crystal  theory  remark  result
Sn(110) [I41/amd] on top of YGa2(0001) [P6/mmm], fit 4  r2SCAN+rVV10  -  work of separation W_sep 2.43 J m⁻²; shortest interatomic distance across the interface 3.02 Å; work function of Sn minus that of YGa2 0.843 eV
SbI3(0001) [R-3] on top of BaMg2Bi2(0001) [P-3m1]  r2SCAN+rVV10  -  work of separation W_sep 0.303 J m⁻²; shortest interatomic distance across the interface 3.00 Å; interface dipole 0.0220 eV
BaMoO4(001) [I41/a] on top of WSe2(0001) [P63/mmc]  r2SCAN+rVV10  -  work of separation W_sep 0.300 J m⁻²; shortest interatomic distance across the interface 3.11 Å; interface dipole -0.0121 eV
MgO(100) [Fm-3m] on top of XeF2(101) [I4/mmm]  r2SCAN+rVV10  -  work of separation W_sep 0.388 J m⁻²; shortest interatomic distance across the interface 2.20 Å; interface dipole -0.00817 eV
La4Ti3O12(10-14) [R-3] on top of BaMoO4(001) [I41/a]  r2SCAN+rVV10  -  work of separation W_sep 0.958 J m⁻²; shortest interatomic distance across the interface 2.41 Å; interface dipole -0.250 eV
Ti5Al2C3(0001) [R-3m] on top of TiB2(0001) [P6/mmm]  r2SCAN+rVV10  -  work of separation W_sep 8.62 J m⁻²; shortest interatomic distance across the interface 2.41 Å; work function of Ti5Al2C3 minus that of TiB2 -1.39 eV
I-42d CdSnAs2(101) on P-3m1 CaMg2N2(0001)  r2SCAN+rVV10  -  work of separation W_sep 0.661 J m⁻²; shortest interatomic distance across the interface 1.97 Å; interface dipole 2.16 eV
PtSi(011) [Pnma] on top of BaAg5(0001) [P6/mmm], fit 3  r2SCAN+rVV10  -  work of separation W_sep 2.09 J m⁻²; shortest interatomic distance across the interface 2.53 Å; work function of PtSi minus that of BaAg5 2.02 eV
I4/mmm Ca4Sb2O(001) on I-42d AgAlTe2(101)  r2SCAN+rVV10  -  work of separation W_sep 0.533 J m⁻²; shortest interatomic distance across the interface 2.69 Å; interface dipole -0.677 eV
YCo5(10-10) [P6/mmm] on top of Ru(10-11) [P63/mmc]  r2SCAN+rVV10  -  work of separation W_sep 4.80 J m⁻²; shortest interatomic distance across the interface 2.25 Å; work function of YCo5 minus that of Ru -0.158 eV
NbPd3(001) [I4/mmm] on top of Al5C3N(0001) [P63/mmc]  r2SCAN+rVV10  this method failed a lab check: work of separation  work of separation W_sep 2.65 J m⁻²
Ta2Te3(20-1) [C2/m] on top of Bi(01-15) [R-3m]  r2SCAN+rVV10  -  work of separation W_sep 0.345 J m⁻²; shortest interatomic distance across the interface 3.48 Å; work function of Ta2Te3 minus that of Bi 0.768 eV
R3m BaTiO3(11-20) on P-4m2 InGaAs2(100) [zincblende (110)], fit 3  r2SCAN+rVV10  -  work of separation W_sep 0.560 J m⁻²; shortest interatomic distance across the interface 1.83 Å; interface dipole -1.28 eV
InF3(0001) [R-3c] on top of K3Sb(0001) [P63/mmc]  r2SCAN+rVV10  -  work of separation W_sep 1.54 J m⁻²; shortest interatomic distance across the interface 2.44 Å; interface dipole 2.48 eV
HfRu(110) [Pm-3m] on top of Ge(110) [Fd-3m]  r2SCAN+rVV10  this method failed a lab check: work of separation  work of separation W_sep 3.31 J m⁻²
Ag(110) [Fm-3m] on top of KBiS2(10-14) [R-3m]  r2SCAN+rVV10  this method failed a lab check: work of separation  work of separation W_sep 1.01 J m⁻²
Co2MnSn(111) [Fm-3m] on top of TiSi(001) [Pnma]  r2SCAN+rVV10  -  work of separation W_sep 4.06 J m⁻²; shortest interatomic distance across the interface 2.18 Å; work function of Co2MnSn minus that of TiSi 0.184 eV
Nd(0001) [P63/mmc] on top of RbErO2(0001) [R-3m]  r2SCAN+rVV10  this method failed a lab check: work of separation  work of separation W_sep 0.238 J m⁻²
SiGe(110) [F-43m] on top of Ge(110) [Fd-3m]  r2SCAN+rVV10  -  work of separation W_sep 2.87 J m⁻²; shortest interatomic distance across the interface 2.40 Å; interface dipole 0.0213 eV
TlBiS2(01-12) [R-3m] on top of MoSe2(0001) [P63/mmc]  r2SCAN+rVV10  -  work of separation W_sep 0.234 J m⁻²; shortest interatomic distance across the interface 3.28 Å; interface dipole -0.0152 eV
NdTe(100) [Fm-3m] on top of FePd(101) [P4/mmm]  r2SCAN+rVV10  -  work of separation W_sep 1.95 J m⁻²; shortest interatomic distance across the interface 2.70 Å; work function of NdTe minus that of FePd -1.68 eV
Ag2F(10-10) [P-3m1] on top of MgMoN2(10-12) [P63/mmc]  r2SCAN+rVV10  this method failed a lab check: work of separation  work of separation W_sep 1.83 J m⁻²
MoSi2(110) [I4/mmm] on top of Co2FeSi(111) [Fm-3m]  r2SCAN+rVV10  -  work of separation W_sep 4.62 J m⁻²; shortest interatomic distance across the interface 2.23 Å; work function of MoSi2 minus that of Co2FeSi -0.476 eV
HfO2(100) [P42/nmc] on top of SnTe(110) [Fm-3m]  r2SCAN+rVV10  -  work of separation W_sep 0.842 J m⁻²; shortest interatomic distance across the interface 2.09 Å; interface dipole -1.35 eV